First-principles data

PtFeCo3Ni3 intermetallic [P4mm], copper substituting for cobalt (next to 4 Co, 4 Fe and 4 Ni), doped with 16.7% copper and biaxially strained by -1.5% in the (001) plane by WC => density of states within about 0.4 eV of the Fermi level 1.108 states/eV per atom, spin polarisation near the Fermi level -49.87 %, net spin moment of the cell 17.93 μB, largest spin moment on one atom 2.699 μB